Simulation summary

Task: estimate the r²SCAN result for Dy2InTe in Cmcm, no. 63.
Answer: ρ 8.30 g/cm^3, energy relative to the most stable decomposition products -26 meV/atom and N(EF) 0.46 per eV per atom

Q: What does r²SCAN give for the (110) surface of HfZrRu2 in Fm-3m?
A: The E_surf is 2.41 J/m^2.

Q: What does r²SCAN give for Ti5Hg3 in Cmmm?
A: The enthalpy of formation is -0.09 eV atom⁻¹.

Q: What does r²SCAN give for Li5FePd6 in Immm, no. 71?
A: The calculated energy band gap is 0.00 eV.

Task: estimate the r2SCAN+rVV10 result for Gd3Pt5 (10-11) in P-62m, no. 189.
Answer: vacuum work function 3.47 eV

Q: What does r²SCAN give for MgP2 in P4_32_12, no. 96?
A: The total magnetic moment per atom is 0.00 Bohr magnetons per atom.

Q: What does r²SCAN give for the (201) surface of Hf4ZrC4 in C2/m?
A: The vacuum work function is 3.35 eV.

Task: estimate the r2SCAN+rVV10 result for Li6Ag2Sn in P-3m1, no. 164.
Answer: weighted surface energy γ̄ (Wulff shape) 0.73 J/m^2, area fraction of the dominant facet family in the Wulff shape 29 %, Wulff shape flatness 1.138, elongation of the crystal's equilibrium form 1, equilibrium morphology sphericity 0.96 and energy of formation of a 5 nm nanocrystal -0.156 eV atom⁻¹

Task: estimate the r²SCAN result for MgZnTeSe (11-20) in R3m, no. 160 (remark: on (11−20), next to Te and Zn).
Answer: r²SCAN barrier height ΔE‡ for dissociating adsorbed H2 1.40 eV, activation barrier Ea for dissociative adsorption of H2(g) calculated with the r2SCAN functional 1.277 eV, r2SCAN final-state (FS) energy of H2 split into neighbouring adsorbates 1.17 eV and energy of the H2 dissociation transition state with the r2SCAN functional 1.28 eV

Q: What does GGA-PBEsol give for TlPd2Se3 in P-3m1, no. 164?
A: The enthalpy of formation is -0.39 eV atom⁻¹.

Task: estimate the r²SCAN result for Hf3Co8Ga (01-12) in R3m, no. 160 (remark: on the HfGa side of (01−12), with the saddle 0.88 eV below the gas).
Answer: activation barrier Ea for dissociative adsorption of H2O(g) calculated with the r2SCAN functional 0.00 eV

Task: estimate the r²SCAN result for La2W2O9 in P-1.
Answer: compression modulus 103 GPa